Computed values

## W adatom on free-standing monolayer 2H-MoS$_2$
r2SCAN+rVV10 results
remark: the same atoms are lower as another defect; not checked against measurements
binding energy of the free neutral atom to the sheet (positive if bound): 2.44 eV

## interstitial S inside the layer in free-standing monolayer WSSe (Janus 2H)
rev-vdW-DF2 results
remark: the same atoms are lower as another defect; not checked against measurements
binding energy of the free neutral atom to the sheet (positive if bound): -1.86 eV

## adsorbed Ti atom (Ti_ad) on free-standing monolayer 1T-HfS$_2$
HSE06 results
remark: not checked against measurements
binding energy of the free neutral atom to the sheet (positive if bound): 3.48 eV

## Al adatom on free-standing monolayer 2H-MoTe$_2$
r2SCAN+rVV10 results
remark: not checked against measurements
binding energy of the free neutral atom to the sheet (positive if bound): 1.47 eV

## interstitial Te inside the layer in free-standing monolayer GaTe
rev-vdW-DF2 results
remark: the same atoms are lower as another defect; not checked against measurements
binding energy of the free neutral atom to the sheet (positive if bound): 1.35 eV

## titanium adatom on free-standing monolayer hexagonal BN
HSE06 results
remark: not checked against measurements
binding energy of the free neutral atom to the sheet (positive if bound): 0.36 eV

## Co adatom on free-standing monolayer 2H-MoSe$_2$
rev-vdW-DF2 results
remark: not checked against measurements
binding energy of the free neutral atom to the sheet (positive if bound): 2.33 eV

## adsorbed Bi atom (Bi_ad) on free-standing monolayer 1T-ZrS$_2$
HSE06 results
remark: not checked against measurements
binding energy of the free neutral atom to the sheet (positive if bound): 0.43 eV